barium magnesium chromium oxide BaMgCr2O8 [P-3m1] by r2SCAN shifted to the HSE06 gap → onset of direct absorption at 1 per μm 4.15 eV, theoretical onset above band gap 0.16 eV, onset of direct absorption at 10 per μm 4.26 eV, direct absorption at 589 nm 0.00 per μm, efficiency of an ideal solar cell 0.5 μm thick by direct absorption 0.0 %
KHf(CO3)(PO4) [P2_1] by r2SCAN shifted to the HSE06 gap → onset of direct absorption at 1 per μm 6.86 eV, theoretical onset above band gap 0.01 eV, onset of direct absorption at 10 per μm 7.50 eV, direct absorption at 589 nm 0.00 per μm, efficiency of an ideal solar cell 0.5 μm thick by direct absorption 0.0 %
SrPbGeO5 [C2/c] by r2SCAN shifted to the HSE06 gap → onset of direct absorption at 1 per μm 3.34 eV, theoretical onset above band gap 0.52 eV, onset of direct absorption at 10 per μm 3.84 eV, direct absorption at 589 nm 0.00 per μm, efficiency of an ideal solar cell 0.5 μm thick by direct absorption 1.7 %
Sr3Si2B6O16 [P-1] by r2SCAN shifted to the HSE06 gap → onset of direct absorption at 1 per μm 8.25 eV, theoretical onset above band gap 0.59 eV, onset of direct absorption at 10 per μm 8.86 eV, direct absorption at 589 nm 0.00 per μm, efficiency of an ideal solar cell 0.5 μm thick by direct absorption 0.0 %
SrCaTi2Ge2O10 [P21] by r2SCAN shifted to the HSE06 gap → onset of direct absorption at 1 per μm 4.71 eV, theoretical onset above band gap 0.18 eV, onset of direct absorption at 10 per μm 5.02 eV, direct absorption at 589 nm 0.00 per μm, efficiency of an ideal solar cell 0.5 μm thick by direct absorption 0.0 %
K2PtCl4F2 [I4/mmm] by r2SCAN shifted to the HSE06 gap → onset of direct absorption at 1 per μm 4.06 eV, theoretical onset above band gap 0.72 eV, onset of direct absorption at 10 per μm 4.56 eV, direct absorption at 589 nm 0.00 per μm, efficiency of an ideal solar cell 0.5 μm thick by direct absorption 0.4 %
MnN2F4 [C2/m] by r2SCAN+U+rVV10 shifted to the HSE06 gap → onset of direct absorption at 1 per μm 3.75 eV, theoretical onset above band gap 0.63 eV, onset of direct absorption at 10 per μm 5.71 eV, direct absorption at 589 nm 0.00 per μm, efficiency of an ideal solar cell 0.5 μm thick by direct absorption 0.5 %
Rb2Au(HF2)F4 [I4/mmm] by r2SCAN shifted to the HSE06 gap → onset of direct absorption at 1 per μm 4.71 eV, theoretical onset above band gap 0.65 eV, onset of direct absorption at 10 per μm 5.20 eV, direct absorption at 589 nm 0.00 per μm, efficiency of an ideal solar cell 0.5 μm thick by direct absorption 0.0 %
RbTl4Br5 [Immm] by r2SCAN+rVV10 shifted to the HSE06 gap → onset of direct absorption at 1 per μm 3.20 eV, theoretical onset above band gap 0.04 eV, onset of direct absorption at 10 per μm 3.89 eV, direct absorption at 589 nm 0.00 per μm, efficiency of an ideal solar cell 0.5 μm thick by direct absorption 2.7 %
dysprosium tin fluoride DySnF7 [P2_1] by r2SCAN shifted to the HSE06 gap (remark: 4f levels left out) → onset of direct absorption at 1 per μm 7.74 eV, theoretical onset above band gap 0.30 eV, onset of direct absorption at 10 per μm 8.38 eV, direct absorption at 589 nm 0.00 per μm, efficiency of an ideal solar cell 0.5 μm thick by direct absorption 0.0 %
rubidium terbium holmium oxide Rb2TbHoO4 [P2/m] by r2SCAN shifted to the HSE06 gap (remark: 4f levels left out) → onset of direct absorption at 1 per μm 5.22 eV, theoretical onset above band gap 0.18 eV, onset of direct absorption at 10 per μm 5.53 eV, direct absorption at 589 nm 0.00 per μm, efficiency of an ideal solar cell 0.5 μm thick by direct absorption 0.0 %
BaMnO2Br [Cmcm] by r2SCAN+U shifted to the HSE06 gap → onset of direct absorption at 1 per μm 5.08 eV, theoretical onset above band gap 0.34 eV, onset of direct absorption at 10 per μm 5.50 eV, direct absorption at 589 nm 0.00 per μm, efficiency of an ideal solar cell 0.5 μm thick by direct absorption 0.0 %
Ca4Se3Cl2 [C2/m] by r2SCAN+rVV10 shifted to the HSE06 gap → onset of direct absorption at 1 per μm 4.06 eV, theoretical onset above band gap 0.40 eV, onset of direct absorption at 10 per μm 4.41 eV, direct absorption at 589 nm 0.00 per μm, efficiency of an ideal solar cell 0.5 μm thick by direct absorption 0.0 %
Ca6AsN2I3 [C2/m] by r2SCAN+rVV10 shifted to the HSE06 gap → onset of direct absorption at 1 per μm 2.98 eV, theoretical onset above band gap 0.14 eV, onset of direct absorption at 10 per μm 3.29 eV, direct absorption at 589 nm 0.00 per μm, efficiency of an ideal solar cell 0.5 μm thick by direct absorption 4.8 %
C8H13NO6 [P21] by r2SCAN+rVV10 shifted to the HSE06 gap → onset of direct absorption at 1 per μm 4.42 eV, theoretical onset above band gap 0.08 eV, onset of direct absorption at 10 per μm 6.23 eV, direct absorption at 589 nm 0.00 per μm, efficiency of an ideal solar cell 0.5 μm thick by direct absorption 0.0 %
cesium uranium oxide Cs6UO6 [R-3] by r2SCAN+rVV10 shifted to the HSE06 gap → onset of direct absorption at 1 per μm 4.36 eV, theoretical onset above band gap 0.70 eV, onset of direct absorption at 10 per μm 4.80 eV, direct absorption at 589 nm 0.00 per μm, efficiency of an ideal solar cell 0.5 μm thick by direct absorption 0.0 %
MgAs2O6 [P-31m] by r2SCAN shifted to the HSE06 gap → onset of direct absorption at 1 per μm 5.47 eV, theoretical onset above band gap 0.18 eV, onset of direct absorption at 10 per μm 6.36 eV, direct absorption at 589 nm 0.00 per μm, efficiency of an ideal solar cell 0.5 μm thick by direct absorption 0.0 %
LaSc3(BO3)4 [C2/c] by r2SCAN shifted to the HSE06 gap → onset of direct absorption at 1 per μm 6.65 eV, theoretical onset above band gap 0.21 eV, onset of direct absorption at 10 per μm 6.88 eV, direct absorption at 589 nm 0.00 per μm, efficiency of an ideal solar cell 0.5 μm thick by direct absorption 0.0 %
C10H14Cl2N8O3 [P-1] by r2SCAN+rVV10 shifted to the HSE06 gap → onset of direct absorption at 1 per μm 4.69 eV, theoretical onset above band gap 0.03 eV, onset of direct absorption at 10 per μm 4.95 eV, direct absorption at 589 nm 0.00 per μm, efficiency of an ideal solar cell 0.5 μm thick by direct absorption 0.0 %
cesium rubidium magnesium fluoride Cs3Rb3MgF8 [R-3m] by r2SCAN shifted to the HSE06 gap → onset of direct absorption at 1 per μm 6.62 eV, theoretical onset above band gap 0.31 eV, onset of direct absorption at 10 per μm 9.40 eV, direct absorption at 589 nm 0.00 per μm, efficiency of an ideal solar cell 0.5 μm thick by direct absorption 0.0 %
RbErGeBr6 [P312] by r2SCAN+rVV10 shifted to the HSE06 gap (remark: 4f levels left out) → onset of direct absorption at 1 per μm 4.38 eV, theoretical onset above band gap 0.00 eV, onset of direct absorption at 10 per μm 4.48 eV, direct absorption at 589 nm 0.00 per μm, efficiency of an ideal solar cell 0.5 μm thick by direct absorption 0.0 %
C5H12ClNO [P2_1/c] by r2SCAN+rVV10 shifted to the HSE06 gap → onset of direct absorption at 1 per μm 6.07 eV, theoretical onset above band gap 0.14 eV, onset of direct absorption at 10 per μm 6.19 eV, direct absorption at 589 nm 0.00 per μm, efficiency of an ideal solar cell 0.5 μm thick by direct absorption 0.0 %
SrCa2VF8 [P2/m] by r2SCAN+U shifted to the HSE06 gap → onset of direct absorption at 1 per μm 5.60 eV, theoretical onset above band gap 2.00 eV, onset of direct absorption at 10 per μm 9.27 eV, direct absorption at 589 nm 0.00 per μm, efficiency of an ideal solar cell 0.5 μm thick by direct absorption 0.0 %
C3H2F3N [P2_12_12_1] by r2SCAN+rVV10 shifted to the HSE06 gap → onset of direct absorption at 1 per μm 8.11 eV, theoretical onset above band gap 0.05 eV, onset of direct absorption at 10 per μm 8.16 eV, direct absorption at 589 nm 0.00 per μm, efficiency of an ideal solar cell 0.5 μm thick by direct absorption 0.0 %
C14H18N4O4 [P21/c] by r2SCAN+rVV10 shifted to the HSE06 gap → onset of direct absorption at 1 per μm 4.92 eV, theoretical onset above band gap 0.04 eV, onset of direct absorption at 10 per μm 5.32 eV, direct absorption at 589 nm 0.00 per μm, efficiency of an ideal solar cell 0.5 μm thick by direct absorption 0.0 %
CsPbAsCl6 [P312] by r2SCAN+rVV10 shifted to the HSE06 gap → onset of direct absorption at 1 per μm 4.13 eV, theoretical onset above band gap 0.07 eV, onset of direct absorption at 10 per μm 4.33 eV, direct absorption at 589 nm 0.00 per μm, efficiency of an ideal solar cell 0.5 μm thick by direct absorption 0.0 %
magnesium manganese fluoride MgMnF4 [C2/c] by r2SCAN+U shifted to the HSE06 gap → onset of direct absorption at 1 per μm 6.96 eV, theoretical onset above band gap 1.37 eV, onset of direct absorption at 10 per μm 8.79 eV, direct absorption at 589 nm 0.00 per μm, efficiency of an ideal solar cell 0.5 μm thick by direct absorption 0.0 %
(NO2)AsF6 [C2/m] by r2SCAN+rVV10 shifted to the HSE06 gap → onset of direct absorption at 1 per μm 6.08 eV, theoretical onset above band gap 0.11 eV, onset of direct absorption at 10 per μm 6.31 eV, direct absorption at 589 nm 0.00 per μm, efficiency of an ideal solar cell 0.5 μm thick by direct absorption 0.0 %
TlPbGaF6 [P312] by r2SCAN shifted to the HSE06 gap+SOC → onset of direct absorption at 1 per μm 5.54 eV, theoretical onset above band gap 0.43 eV, onset of direct absorption at 10 per μm 5.56 eV, direct absorption at 589 nm 0.00 per μm, efficiency of an ideal solar cell 0.5 μm thick by direct absorption 0.0 %
C8H11N7O5 [P-1] by r2SCAN+rVV10 shifted to the HSE06 gap → onset of direct absorption at 1 per μm 3.45 eV, theoretical onset above band gap 0.02 eV, onset of direct absorption at 10 per μm 4.25 eV, direct absorption at 589 nm 0.00 per μm, efficiency of an ideal solar cell 0.5 μm thick by direct absorption 1.4 %
HgMn3O7 [R-3] by r2SCAN+U shifted to the HSE06 gap → onset of direct absorption at 1 per μm 3.07 eV, theoretical onset above band gap 0.15 eV, onset of direct absorption at 10 per μm 3.70 eV, direct absorption at 589 nm 0.00 per μm, efficiency of an ideal solar cell 0.5 μm thick by direct absorption 4.2 %
barium manganese bromide Ba2MnBr6 [P2_1/c] by r2SCAN+U+rVV10 shifted to the HSE06 gap → onset of direct absorption at 1 per μm 5.06 eV, theoretical onset above band gap 0.35 eV, onset of direct absorption at 10 per μm 5.79 eV, direct absorption at 589 nm 0.00 per μm, efficiency of an ideal solar cell 0.5 μm thick by direct absorption 0.0 %